{"formula": "Zn2CdMgO4", "sg": "P1", "xc": "HSE06@PBE", "calculated VBM–CBM gap [eV]": 2.3}
{"formula": "Mn2AuZn", "sg": "P4/mmm", "case": "+2% uniaxial strain along [110]", "xc": "PBEsol", "magnetization M [Bohr magnetons per atom]": 0.0}
{"formula": "BaSrZr2Se6", "sg": "P-6m2", "case": "on the lattice of BaSrZr2S6", "xc": "PBE", "D(E) averaged from about 0.2 eV below to about 0.2 eV above E_F [states/eV per atom]": 0.253}
{"formula": "InB4P5", "sg": "R3m", "xc": "rev-vdW-DF2", "crystallographic density D_x [g cm⁻³]": 3.642, "average nearest-neighbor distance [Å]": 2.020, "a-axis lattice constant [Å]": 3.170, "c-axis lattice parameter [Å]": 49.18, "average first-shell bond length around the P site [Å]": 1.951}
{"formula": "epsilon-SnCu3", "sg": "Pmmn", "case": "-1.2% (001) biaxial strain", "xc": "PBEsol", "D(E) averaged from about 0.2 eV below to about 0.2 eV above E_F [states/eV per atom]": 0.264, "elastic strain energy [meV per atom]": 2.179, "average in-plane normal stress (+ tensile, − compressive) [GPa]": -1.906}
{"formula": "ReTaS3Se", "sg": "P3m1", "xc": "SevenNet-l3i5 (machine-learned potential)", "remark": "doubtful: it includes the strain energy of another functional's geometry", "formation energy [eV per atom]": -0.6}
{"formula": "Y2NF2Br", "sg": "P-6m2", "xc": "LDA", "cell volume per atom [Å3/atom]": 17}
{"formula": "Hf4VCN4", "sg": "R3m", "case": "on the lattice of Hf4ZrCN4", "xc": "PBE", "average nearest-neighbor distance [Å]": 2.268, "⟨d⟩ from the V site to its 6 NNs [Å]": 2.223}
{"formula": "NbGeCSi", "sg": "P3m1", "xc": "rev-vdW-DF2", "D(E) averaged from about 0.2 eV below to about 0.2 eV above E_F [states/eV per atom]": 0.345, "average electron speed at the Fermi level [10⁵ m/s]": 5.879}
{"formula": "VTi2WO8", "sg": "Cmm2", "xc": "WC", "calculated VBM–CBM gap [eV]": 0.0}
{"formula": "TiPSe3", "case": "sheet, on the lattice of TiPS3", "xc": "PBEsol", "remark": "doubtful", "Fermi-level density of states [states/eV per atom]": 0.573, "spin polarization ratio near the Fermi energy [%]": -10.06, "highest spin moment of any atom [μB]": 0.466}
{"formula": "Mo2Ti3N5", "sg": "Immm", "xc": "PBE", "formation energy [eV per atom]": -1.2}
{"formula": "Sb2AlNP2", "sg": "P3m1", "xc": "PBE", "remark": "doubtful: it includes the strain energy of another functional's geometry", "formation energy [eV per atom]": 0.2}
{"formula": "Ga3ScCdMgO8", "sg": "R3m", "xc": "PBEsol", "CBM effective mass [m₀]": 0.27}
{"formula": "SiSSe", "sg": "P3m1", "xc": "PBE+D3(BJ)", "cell volume per atom [Å3/atom]": 19}
{"formula": "CuF2", "case": "sheet, +2.4% in-plane biaxial strain", "xc": "r2SCAN", "reciprocal of the direction-averaged inverse hole effective mass [m₀]": 3.311, "highest spin moment of any atom [μB]": 0.755, "elastic strain energy [meV per atom]": 4.292, "mean normal membrane stress (tension positive) [N/m]": 1.238}